Calculated properties

With r2SCAN on HSE06 geometries, we obtain for Mn on Ga's site in InGaZnO4 [P2/m] (Ga and Zn ordered in rows, charge 0, spin 2, about Cs symmetry, nucleus: In with 6 O at 2.14 to 2.25 Å, 3.63 Å from the atom with the most spin, mean of 2 alike) (remark: the isotropic part lacks core polarization) an A_iso(¹¹⁵In) of 13.3 MHz and a ¹¹⁵In anisotropic HF coupling A_aniso (A∥ = A_iso + 2A_aniso) of 0.79 MHz.
Calculations on HfCl4 adsorbed on α-cristobalite SiO2(101) with 4.9 NH2 per nm² (1.63 nm² cell) with r2SCAN+rVV10 (remark: the slab has a lower form; the surface is metastable, as it has a lower form) yield a change in surface dipole moment per simulation cell upon adsorption (positive when its positive end faces outward) of -1.05 e Å, a ΔZPE for adsorption of 0.06 eV and a molar entropy of adsorption (harmonic) at 250 °C and 1 bar of -185 J/(mol K).